AlFe<sub>5</sub>Mn<sub>2</sub> (I4/mmm) was studied in r²SCAN, where its net spin moment equals 1.55 Bohr magnetons per atom.
Within perturbation theory (r2SCAN), Ga<sub>2</sub>CuAsTe<sub>2</sub> (I-4m2) is found to have an ion-clamped dielectric constant passed to AMSET of 12.3.
Within r²SCAN, Cd<sub>2</sub>CaAs<sub>2</sub> (P-3m1) is found to have a phonon thermal conductivity κ<sub>ph</sub> in the direction where it is highest, from the Boltzmann equation with r2SCAN at 300 K of 2.54 W/m·K and a r2SCAN isotope effect P = (κ<sub>pure</sub> − κ<sub>nat</sub>)/κ<sub>nat</sub> on the lattice thermal conductivity at 300 K of 0.57 %.
MoVFeO<sub>7</sub> (P-1) was studied in r2SCAN+U, with HSE06's ε∞, where its highest zone-centre vibrational frequency including the LO shift equals 1043 cm-1 and its highest principal index of refraction equals 2.06.